Calculated properties

## RbKPb2Sb2 [P3m1]
HSE results
V/N: 39.8 Å^3/atom